Calculations on the reaction Pb(C2H5)* + F* + C2H6(g) → Pb(C2H5)2* + HF(g) at a top Pb atom (originally bonded to 7 F) on beta-PbF2 (111) (1.35 nm² cell) with rev-vdW-DF2//r²SCAN+rVV10 (remark: not checked against measurements; a state may be metastable; includes a rearrangement of the surface; may include a rearrangement of the surface) yield a reaction energy of the ligand uptake step of 2.04 eV.

Calculations on an yttrium-on-aluminum substitution next to a magnesium-on-aluminum substitution in alpha-alumina (#167) (charge +2, spin 3/2, about C1 symmetry, nucleus: O with 4 Al at 1.88 to 2.06 Å, 2.43 Å from the atom with the most spin) with DD-PBE0 on HSE06 geometries yield an a_iso(¹⁷O) of -9.29 MHz, a ¹⁷O anisotropic HFCC A_aniso (A∥ = A_iso + 2A_aniso) of -9.42 MHz, an e²qQ/h for ¹⁷O of -1.27 MHz and an integrated spin magnetization in the atom's Voronoi volume of 0.161 electrons.

With r²SCAN+rVV10, we obtain for the band of the rock of CH3 bonded to Mo and Si (mixed with the rock of CH3 bonded to Si; the highest in wavenumber of 3 such; one mode per cell) at the reacting site after the step SiMe3(NMe2) → SiMe3* + NMe2* on bare Mo(110) surface (1.1 nm² cell) (remark: the product may have lower forms) a portion of the band attributable to the stated motion of 62 %.

With r²SCAN, we obtain for Sb on C's site in Ti2AlC (P63/mmc) a QTAIM atomic charge q(Sb) of -1.14 e, a local magnetic moment on Sb of 0 Bohr magnetons, a V_rel of 26.0 Å3, a minimum Sb-Ti distance of 2.45 angstrom and a minimum Sb-C distance of 3.10 angstrom.

Calculations on the third transition state in the aqueous cleavage of the Ge-O bond of Ge(OH)F2-OSiH3 (a cluster model of SiGe's oxide) by OH⁻ (3 further explicit waters, etchant at 1 mol/L, associative path; at this point: Ge-O forms) with ωB97M-V/SMD//B3LYP-D4 yield a Wiberg bond index of the Ge–O bond to the leaving group of 0.65, an intrinsic atomic orbital partial charge on the central germanium atom of 1.77 e, an IAO-derived partial atomic charge on the O being displaced of -1.00 e and a WBI(Ge–O, forming) of 0.10.

With r²SCAN, we obtain for a free-standing (112) nanofilm (thickness 2.28 nm) of titanium trialuminide (#139) (D022 structure, 10 atomic layers) (remark: magnetic here, unlike the bulk, perhaps spuriously) a relaxed d_1,2 (top layer = 1) of 2.278 angstrom, a relaxed d_2,3 (top layer = 1) of 2.293 angstrom and a relaxed d_3,4 (top layer = 1) of 2.283 angstrom.

Calculations on a Ga atom (bonded to 5 O at 1.88 to 2.06 Å) in amorphous In-Ga oxide (In:Ga = 1:1) (defect-free, quenched sample 8) with LAK on r²SCAN geometries (remark: such values missed their lab check; a learned potential made the glass; the sign means little, as η is near 1) yield a ⁷¹Ga QCC (C_Q) of -16.3 MHz.

With PBEsol on HSE06 geometries, we obtain for Se on Si's site next to interstitial Cl in diamond cubic Si (Fd-3m) (charge 0, spin 1/2, about Cs symmetry, nucleus: Se with 3 Si at 2.41 to 2.47 Å and 1 Cl at 2.69 Å, part of the defect, 2.46 Å from the atom with the most spin) (remark: probably depends on the cell's size; sensitive to the k-mesh; the isotropic part lacks core polarization; in a test radical the isotropic part was over 25% off the all-electron value) an isotropic ⁷⁷Se hyperfine coupling constant of 284 MHz and a ⁷⁷Se anisotropic HFCC A_dip (A∥ = A_iso + 2A_dip) of 21.1 MHz.

Calculations on the gas-phase dissociative ionization e⁻ + Ti(tBu)(OMe)3 → Ti(OMe)3⁺ + tBu + 2 e⁻ with r²SCAN-D4//ωB97X-D3(BJ) (remark: not checked against measurements) yield a thermochemical threshold at 0 K of 8.44 eV.

With dielectric-dependent r²SCAN hybrid on r²SCAN geometries, we obtain for O_As substitutional defect in the As core of a 60° full dislocation in gallium arsenide (#216) (Burgers vector 1/2⟨110⟩, line along ⟨110⟩, glide plane (111), core structure: glide set, with a 5/7 ring and a single period, one defect per 16.0 Å of line) (remark: the same calculation in r2SCAN missed its lab check in Si; the core shifts or is rebuilt, so it depends on the defects' spacing; includes the potential of a charged line, which depends on the cell) a binding energy to the dislocation in charge state +1 (positive = attractive) of 1.90 eV.

Calculations on a vacancy on the oxygen sublattice next to a tungsten-on-hafnium substitution in HZO (#7) (polar orthorhombic phase, Hf and Zr in alternate (001) planes, charge -1, spin 1/2, on the O site with 1 Hf and 2 Zr at a mean 2.11 Å, about C1 symmetry) with PBEsol on HSE06 geometries (remark: this charge is never the stable one; the ground state is unsure) yield a total spin population on the Hf atoms of 0.02 electrons, a total spin population on the O atoms of 0.23 electrons, a total spin population on the W atoms of 0.69 electrons and a total spin population on the Zr atoms of 0.07 electrons.

With r²SCAN on r²SCAN+rVV10 geometries, we obtain for a Cl atom (in BCl2; bonded to B; one of 2 alike) of reacted BCl3 (split into BCl2 (on O) and CH3Cl (with CH3 from the slab, with no bond to the surface)) on SiO2(101) (α-cristobalite, 4.9 OCH3 nm⁻²) (coverage 0.61 per nm²) (remark: other products may be lower) a ground-state QTAIM charge of Cl of -0.70 e, a final-state Bader charge of Cl, including the core-hole charge of 0.05 e and a core-hole-induced increase in the adsorbate's Bader electron count (overestimates CT) of 0.14.

Calculations on the reaction RhCl(CO)2* + B* → Rh(CO)2* + BCl* on Rh(211) precovered with 10.3 B per nm² (1.07 nm² cell) with optB88-vdW//rev-vdW-DF2 (remark: the same calculation in rev-vdW-DF2 missed its lab check on clean surfaces' barriers; it may split as it lands; the surface itself rearranges) yield a reaction barrier referenced to the separately adsorbed reactants of 0.91 eV.

With r²SCAN+rVV10, we obtain for an N atom (bonded to 2 C and Hf, and to Ta of the surface; N-C 1.47 Å, N-Hf 2.12 Å, N-surface Ta 2.35 Å) of intact adsorbed Hf(NMe2)4 on clean (100) facet of the cubic polymorph of TaN (distorted structure) (coverage 0.65 per nm²) (remark: the thin slab distorts; the surface is metastable, as it has a lower form) a z coordinate relative to the highest non-hydrogen atom of the slab without adsorbate of 1.7 angstrom.

With PBEsol, we obtain for the band of the rock of CH2 bonded to C and Zn (mixed with the rock of CH3 bonded to C; one mode per cell) at the reacting site after the step O-H* + ZnEt2 → O-ZnEt* + C2H6 on amorphous InGaZnO4 surface with 6.9 OH groups per nm² (1.2 nm² cell) (remark: not checked against measurements; one small patch, and a learned potential made the glass; the product may have lower forms) an out-of-plane IR intensity per cell of 0.0 km/mol.

Calculations on a nickel-on-aluminum substitution in wurtzite aluminum nitride (#186) (charge -1, 2 unpaired electrons, no free-carrier scattering, averaged over directions) with PBEsol (partly with r²SCAN force constants) + T-matrix and Boltzmann transport (remark: the same calculation in r2SCAN missed its lab check on dopants that give free carriers; the defect's scattering is probably a little low; leaves out scattering by the defect's spin or reorientation; from a small supercell, whose images affect the defect strongly; sensitive to a small gap between the defect's levels) yield a critical defect density n_c for a 10% loss of lattice thermal conductivity (LTC) at 300 K of 3e+18 cm⁻³ and a critical defect density n_c for a 50% loss of lattice thermal conductivity (LTC) at 300 K of 5.2e+19 cm⁻³.